initially bare amorphous Al2O3, after adsorbing 14.4 HF per nm², removal of one surface atom as AlF3(g), 1.11 nm² cell / r2SCAN+rVV10 (remark: not checked against measurements; a rebuilt layer, which a real surface needn't reach; an upper bound; one patch of a glass that a learned potential made; the slab may be too thin) / removal energy (at the easiest site found, with any ligands taken from the surface): 3.15 eV
initially bare C-type (bixbyite) In2O3(111) after HCl adsorption to a surface coverage of 10.1 per square nanometer, removal of one surface atom as InCl3(g), 1.78 nm² cell / HSE06//r2SCAN+rVV10 (remark: not checked against measurements; a rebuilt layer, which a real surface needn't reach; an upper bound) / removal energy (at the easiest site found, with any ligands taken from the surface): 0.64 eV
Cl/Si0.5Ge0.5(100)-(2×1) (one Cl per dimer atom) + 19.6 O(ads) per nm², removal of one surface atom as SiO(g), 1.23 nm² cell / RPBE//r2SCAN+rVV10 (remark: not checked against measurements; a rebuilt layer, which a real surface needn't reach; an upper bound; one random arrangement of the alloy) / removal energy (at the easiest site found, with any ligands taken from the surface): 5.36 eV
initially bare Si(100), with buckled dimers (p(2×2)), after adsorbing 3.4 Cl per nm², removal of one surface atom as SiCl2(g), 1.18 nm² cell / RPBE//r2SCAN+rVV10 (remark: not checked against measurements; an upper bound) / removal energy (at the easiest site found, with any ligands taken from the surface): 4.06 eV
monolayer MoS2, removal of one surface atom as S(g), 1.40 nm² cell / HSE06//r2SCAN+rVV10 (remark: not checked against measurements; an upper bound) / removal energy (at the easiest site found, with any ligands taken from the surface): 5.93 eV
copper (111) surface, bare before adsorption, with 13.7 × 10¹⁴ H atoms/cm² adsorbed, removal of one surface atom as Cu(g), 0.66 nm² cell / r2SCAN+rVV10 (remark: not checked against measurements; an upper bound) / removal energy (at the easiest site found, with any ligands taken from the surface): 5.09 eV
AlN(10-10), with one F on each top Al and one H on each top N, after adsorbing 2.2 HF per nm², removal of one surface atom as AlF3(g), 0.93 nm² cell / r2SCAN+rVV10 (remark: not checked against measurements; a rebuilt layer, which a real surface needn't reach; an upper bound) / removal energy (at the easiest site found, with any ligands taken from the surface): 4.90 eV
clean (110) surface of InP following HBr adsorption to a coverage of 4.1 molecules/nm², removal of one surface atom as InBr(g), 1.47 nm² cell / rev-vdW-DF2//r2SCAN+rVV10 (remark: not checked against measurements; an upper bound) / removal energy (at the easiest site found, with any ligands taken from the surface): 2.77 eV
HBr-adsorbed α-quartz SiO2(0001) (1.4 molecules/nm², initially bare with Si–O–Si termination), removal of one surface atom as H2O(g), 1.44 nm² cell / HSE06//r2SCAN+rVV10 (remark: not checked against measurements; a rebuilt layer, which a real surface needn't reach; an upper bound) / removal energy (at the easiest site found, with any ligands taken from the surface): 5.17 eV
GaN(0001) with a mixed termination of 75% Ga–OH and 25% Ga–H2O, after Br replaces 5.7 × 10¹⁴ OH per cm², removal of one surface atom as GaBr3(g), 1.05 nm² cell / rev-vdW-DF2//r2SCAN+rVV10 (remark: not checked against measurements; a rebuilt layer, which a real surface needn't reach; an upper bound; the polar slab has an unscreened field; the starting surface has a lower form) / removal energy (at the easiest site found, with any ligands taken from the surface): 3.51 eV
initially bare NiAl(110), after adsorbing 13.0 Br per nm², removal of one surface atom as AlBr3(g), 0.92 nm² cell / rev-vdW-DF2//r2SCAN+rVV10 (remark: not checked against measurements; a rebuilt layer, which a real surface needn't reach; an upper bound) / removal energy (at the easiest site found, with any ligands taken from the surface): 0.91 eV
GaAs (110) surface, bare before adsorption, with 4.4 × 10¹⁴ Cl atoms/cm² adsorbed, removal of one surface atom as GaCl(g), 1.35 nm² cell / RPBE//r2SCAN+rVV10 (remark: not checked against measurements; a rebuilt layer, which a real surface needn't reach; an upper bound) / removal energy (at the easiest site found, with any ligands taken from the surface): 1.92 eV
aluminum (111) surface, bare before adsorption, with 10.9 × 10¹⁴ O atoms/cm² adsorbed, removal of one surface atom as AlO(g), 0.83 nm² cell / RPBE//r2SCAN+rVV10 (remark: not checked against measurements; an upper bound) / removal energy (at the easiest site found, with any ligands taken from the surface): 5.66 eV
RuAl (110) surface, bare before adsorption, with 16.0 × 10¹⁴ O atoms/cm² adsorbed, removal of one surface atom as AlO(g), 1.00 nm² cell / r2SCAN+rVV10 (remark: not checked against measurements; a rebuilt layer, which a real surface needn't reach; an upper bound; r2SCAN+rVV10's magnetism here may be an artefact) / removal energy (at the easiest site found, with any ligands taken from the surface): 7.72 eV
HCl-covered hydroxylated monoclinic HfO2(-111) (terminal OH 2.3 nm⁻², bridging OH 2.3 nm⁻², HCl 4.6 nm⁻²), removal of one surface atom as HfCl4(g), 1.31 nm² cell / RPBE//r2SCAN+rVV10 (remark: not checked against measurements; an upper bound) / removal energy (at the easiest site found, with any ligands taken from the surface): 2.63 eV
4H-SiC(0001) surface with one OH on every topmost Si atom, after substitution of Cl for 6.1 OH per nm², removal of one surface atom as SiCl(g), 0.98 nm² cell / RPBE//r2SCAN+rVV10 (remark: not checked against measurements; an upper bound; on the hexagonally stacked one of this polytype's two terraces; the starting surface has a lower form) / removal energy (at the easiest site found, with any ligands taken from the surface): 7.16 eV